First-principles data

ordered Hf₂Ir₂CoNiAl₀.₅Ga₁.₅ [Fmm2, #42]
functional: MACE-MPA-0 (machine-learned potential)
remark: doubtful: it relaxed to a cell whose proportions differ from the given one's by over 8%
mean atomic volume: 15 Å3/atom

Sn₂Cu₃Ni₆Sb (101̄0) [P3̄m1, #164], 3.6 Å slab
functional: HSE06
calculated band gap: 0.0 eV

Sc5BiTe4 [Immm], (010) surface, 5.8 Å film
functional: r2SCAN
γ_surf: 0.3 J/m²

CuAgZr [P6̄m2, #187]
functional: r2SCAN
unit cell dimension a: 4.535 Å
lattice constant c: 2.846 Å

Zn₄Pt₅W (110) [P4/mmm, #123], 3.9 Å slab
functional: HSE06
density of states N(E) averaged over approximately E_F ± 0.2 eV: 0.487 states/eV per atom

Ga₂ZnIr₃Mg₃ [P6̄2m, #189], Pt-for-Ir substitution (Pt_Ir), 1/9 substitution
functional: LDA
density of states N(E) averaged over approximately E_F ± 0.4 eV: 0.299 states/eV per atom

ScAuIn [P-6m2], (11-20) surface, 11.6 Å film
functional: r2SCAN+SOC
remark: doubtful: it includes the strain energy of another functional's geometry
γ_surf: 1.3 J/m²

Sc₈P₂As₂BiSb₃ [C2/m, #12]
functional: PET-OMat-S (machine-learned potential)
mean atomic volume: 23 Å3/atom

Ag₄Au₃ [C2/m, #12]
functional: optB86b-vdW
density of states N(E) averaged over approximately E_F ± 0.2 eV: 0.271 states/eV per atom

La2Rh3ZnGe4 [P-4m2], neutral Zn-on-Rh antisite (4-fold site), 30-atom cell
functional: r2SCAN
average nearest-neighbor outward relaxation at the defect site: 0.054 Å
max. displacement of host atoms: 0.066 Å

YSbS3 [P21/m]
functional: PET-OMAD-S (machine-learned potential)
lowest q = 0 optical phonon frequency ν_opt (minus sign if imaginary): 64.00 cm⁻¹

Hf2IrAl3 [R-3m], neutral Hf-on-Ir antisite, 24-atom cell, from the pure elements
functional: optB88-vdW
remark: doubtful: it includes the strain energy of another functional's geometry
energy of formation: 3.0 eV

FeMnS₂ [P4̄m2, #115], two-dimensional (2D) nanosheet, N = 2 layers
functional: HSEsol
calculated band gap: 0.0 eV

MgCe [Pm-3m], (110) surface, 16.0 Å film
functional: PBEsol
γ_surf: 1.0 J/m²

CuRhSe₄ [P2/m, #10]
functional: LDA
remark: doubtful: it includes the strain energy of another functional's geometry
formation enthalpy: -0.3 eV/atom

CrIr3 [Pm-3m], (311) surface, 3.4 Å film
functional: PBEsol
density of states N(E) averaged over approximately E_F ± 0.2 eV: 1.424 states/eV per atom
spin polarisation in the vicinity of the Fermi level: 16.50 %
max. atomic spin moment m_s: 2.354 μB